{"formula": "In5Al3As8", "sg": "P222", "xc": "r²SCAN", "calculated widest gap near the Fermi level [eV]": 0.929, "calculated gap between filled and empty levels [eV]": 0.929}